When VFe4Al3 (#123) is calculated with r2SCAN, the N(EF) is 0.43 per eV per atom.
We ran r2SCAN on TiNb3Ir4 (#123) and found that its R at λ = 450 nm is 60 %, its R at λ = 550 nm is 57 %, its R at λ = 633 nm is 54 % and its R at λ = 650 nm is 53 %.
When C14H14Cl2HgN2O (#2) is calculated with r2SCAN+rVV10, the CBM effective mass is 8.90 mₑ.
We ran r2SCAN on HfPdAgZn (F-43m) and found that its mean atoms-in-molecules (AIM) basin volume for Hf is 13.5 Å3, its mean atoms-in-molecules (AIM) basin volume for Pd is 20.3 Å3, its mean atoms-in-molecules (AIM) basin volume for Ag is 18.9 Å3 and its mean atoms-in-molecules (AIM) basin volume for Zn is 13.8 Å3.
We ran r2SCAN+rVV10 on K4PbCl6 (#167) and found that its Pb–Cl nearest-neighbor distance is 2.85 angstrom and its K–Cl nearest-neighbor distance is 3.12 angstrom.
When Ca3PtSn3Bi2 (#189) is calculated with HSE06, the calculated energy band gap is 0.00 eV.
When MgNiFeO(PO4)2 (#62) is calculated with r2SCAN+U, the formation energy from the elements is -2.18 eV atom⁻¹.
We ran r2SCAN on Cu2CdGeSeS3 (#8) and found that its Ge–S nearest-neighbor distance is 2.26 angstrom, its Cu–S nearest-neighbor distance is 2.28 angstrom, its Ge–Se nearest-neighbor distance is 2.37 angstrom and its Cd–S nearest-neighbor distance is 2.55 angstrom.
When C15H17BrO3S (#2) is calculated with r2SCAN+rVV10, the energy above the convex hull is 179 meV per atom, the cohesion energy is 4.75 eV atom⁻¹ and the ρ_calc is 1.70 g cm⁻³.
When Sr2LaSi6 (#191) is calculated with r2SCAN, the real part of the relative permittivity at 633 nm is -11 and the ε2 at 633 nm is 6.5.
We ran r2SCAN+U+rVV10 on Na2Mn3I2Cl6 (#166) and found that its in-plane electron effective mass m*ab is 1.5 mₑ.
We ran r2SCAN+rVV10 on AgAlSnSe4 (#82) and found that its conduction-band density-of-states effective mass is 0.21 mₑ, its NC (300 K) is 2.5e+18 per cm³, its gap to the next-higher conduction band is 1.68 eV, its effective hole mass is 0.98 mₑ, its valence band DOS mass is 1.9 mₑ and its effective density of states in the valence band at 300 K is 6.6e+19 per cm³.
We ran r2SCAN on Ti2Ta2Mo (#12) and found that its real part of the relative permittivity at 633 nm is -2.8 and its ε2 at 633 nm is 19.
When C22H24O8 (#2) is calculated with r2SCAN+rVV10, the formation energy from the elements is -0.30 eV atom⁻¹.
When Sr3CaRu2O9 (#14) is calculated with r2SCAN, the CBM effective mass is 3.70 mₑ.
When Li2MnNpO6 (#1) is calculated with r2SCAN+U, the net magnetization is 0.43 T.